When an O vacancy near the interface of amorphous La2O3 on amorphous HfO2 (0.5 Å into the amorphous La2O3 from interface 1, total charge +2, reaction: among the atoms of H in the O vacancy + H on a nearby anion, a step that breaks La-O, La-O, La-O, La-O, La-H, Hf-O, Hf-H and O-H and forms La-H, La-O, La-O, La-O, La-H, La-H, O-H, Hf-O and Hf-H) is calculated with r2SCAN (remark: one path at one site in one model; may include a change elsewhere in the stack; the reactants have a lower arrangement; not checked against measurements), the energy of reaction (final minus initial state) is -0.14 eV.
When the •Ga≡N3 defect near the interface of SiO2 on polar-face Al0.25Ga0.75N (0.6 Å into the Al0.25Ga0.75N from interface 1, the metal face, (0001), of Al0.25Ga0.75N against SiO2, total charge 0, reaction: among the atoms of Ga• + H2O, a step that breaks Ga-O and O-H and forms Al-O, Ga-H, Ga-O and Ga-O) is calculated with RPBE (remark: one path at one site in one model; may include a change elsewhere in the stack; the reactants have a lower arrangement; the products have a lower arrangement; not checked against measurements), the energy of reaction (final minus initial state) is 1.43 eV.
When Si dangling bond (Ge, O, Si back bonds) near the interface in HfO2/SiO2/Si0.5Ge0.5(001) strained to match Si (0.7 Å into the Si0.5Ge0.5 from interface 1, the upper (001) face of Si0.5Ge0.5 against SiO2, total charge 0, reaction: Si• + NH3 → Si-NH2 + H) is calculated with HISS (remark: one path at one site in one model; the molecule starts bonded to another atom; the released atom ends up bonded, not free; not checked against measurements), the energy of reaction (final minus initial state) is 1.45 eV.
We ran HSE06 on a two-Si-backed N dangling-bond trap near Si3N4 on polar-face Al0.25Ga0.75N (2.4 Å into the amorphous Si3N4 from interface 2, the N face, (000-1), of Al0.25Ga0.75N against Si3N4, total charge 0, reaction: N-H + H′2 → N-H′ + HH′) (remark: one path at one site in one model; an end point may not be fully relaxed; the path dips below its end; not checked against measurements) and found that its energy of reaction (final minus initial state) is 0.00 eV.
We ran HSE06 on a near-interface Ga-O bond (regular, non-defective) in SiO2 on polar-face GaN (0.0 Å into the GaN from interface 1, the Ga face, (0001), of GaN against SiO2, total charge 0, reaction: among the atoms of Ga-O + HF, a step that breaks Ga-O, Ga-F and O-H and forms Ga-F, Ga-O and O-H) (remark: one path at one site in one model; not checked against measurements) and found that its energy of reaction (final minus initial state) is -0.65 eV.